| formula | space group | case | method | remark | result |
|---|---|---|---|---|---|
| a bilayer of GaSe-type Ga2SeTe (Te-Ga-Ga-Se from the bottom) on GaSe-type Ga2SeTe (Se-Ga-Ga-Te from the bottom) in AbbA BaaB stacking | - | sites lettered from the bottom, anions in capitals | rev-vdW-DF2 | not checked against measurements | ω$_{shear}$ (rigid layers) 13.1 cm-1; layer-breathing mode (LBM) frequency for rigid layers 23.7 cm-1 |
| Ru2Al3 | I4/mmm | Mn migration by the vacancy mechanism, on Al's site, paired with a vacancy of Al, rich limits set by the pure elements or spontaneous vacancies, ignoring other compounds | RPBE on r2SCAN geometries | the same calculation in r2SCAN missed its lab check; an upper bound; diffusion in real samples may be far faster | diffusion activation energy at the equilibrium vacancy concentration under Ru-rich conditions 2.55 eV; diffusion activation energy at the equilibrium vacancy concentration under Al-rich conditions 3.67 eV |
| [Co(C$_4$H$_5$O$_6$)(H$_2$O)$_4$]²⁺ in aqueous solution | - | octahedral, singlet, ligand bound by 1 alcohol OH and 1 carboxyl O, protonated at alcohol O, carboxyl O and coordinated alcohol O; ligand, in any protonation state: L-tartrate | B3LYP-D4/C-PCM with 12 explicit outer waters | - | average Co–O bond distance for coordinated carboxy groups 1.862 Å; mean Co–OH bond length (ligand alcohol OH) 1.903 Å; mean Co–O(H2O) bond length 1.925 Å; hydrogen-bond number N$_{HB}$ (donor: solute, acceptor: outer waters) 9; number of solute–outer water hydrogen bonds with the solute as acceptor 4 |
| reaction Hf(HN(CH3)2)(N(CH3)2)(NH2)(Cp)* → Hf(N(CH3)2)(NH2)(Cp)* + HN(CH3)2* on Hf/N-terminated HfN(100) | - | - | harmonic transition-state theory on optB88-vdW//rev-vdW-DF2 | the same calculation in rev-vdW-DF2 missed its lab check on barriers; the barrier may be far too high, as the path may not begin at the reactant's lowest pose; no saddle, as the path falls straight to the products | lg(k$_{fwd}$/s⁻¹) at 200 °C 7.4; lg(k$_{fwd}$/s⁻¹) at 300 °C 8.5; lg(k$_{fwd}$/s⁻¹) at 400 °C 9.2; 300 °C reverse rate constant per site at unit coverages, log10(k/s⁻¹) 1.5 |
| C2/m β-Ga$_2$O$_3$ as a free-standing (100) film of 6 cation layers | - | indexed on a 12.2 × 3.0 × 5.8 Å cell, 2×1 cell, bare, doped with 2 N for O and 1 O vacancy per 35 Å² cell, dopants in the middle layers | r2SCAN+rVV10 | not checked against measurements; the k-mesh can miss a band edge | ionisation energy on the higher-vacuum-level side 6.77 eV; ionisation energy on the lower-vacuum-level side 5.51 eV; EA (higher-vacuum-level surface) 5.60 eV; depth of the conduction band minimum below the lower of the two surface vacuum levels 4.34 eV; calculated E$_g$ (counting any surface states) 1.2 eV |
| regular Sn-O bond near the interface of amorphous SiO2 on rutile SnO2(101) | - | 0.8 Å into the rutile SnO2 from interface 1, total charge 0, reaction: Sn-O + H2 → Sn-H + H-O | HISS + transition-state theory with a kT/h prefactor | one path at one site in one model; the bonds that change differ from those named; not checked against measurements | base-10 logarithm of the zero-point-corrected forward rate in s⁻¹ at 125 °C 4.0; base-10 logarithm of the zero-point-corrected forward rate in s⁻¹ at 400 °C 7.8; log10 of the ZPE-corrected reverse rate constant in s⁻¹ at 125 °C -7.5; log10 of the ZPE-corrected reverse rate constant in s⁻¹ at 400 °C 1.1 |
| V_O with added H near the a-HfO$_2$/a-SiO$_2$ interface | - | in the amorphous SiO$_2$, 5.5 Å away from interface 1 | r²SCAN | one site in one model; a metastable level in HSE06; the passivant doesn't stay bonded at the defect; the same calculation in HSE06 missed its lab check | Fermi level above the amorphous HfO$_2$ VBM at which charge states +3 and +2 have equal formation energy 1.44 eV |
| bare Ni(111) | - | ordered monolayer of the phosphonic acid C11H23O3P (R-PO(OH)2 → RPO3H* + ½ H2, R = undec-10-enyl), 4.81 molecules per nm², 1 per cell | rev-vdW-DF2 | this kind of calculation missed its lab check | monolayer height, measured from the uncoated surface's highest atom to the molecules' highest atom with H omitted 16.2 Å |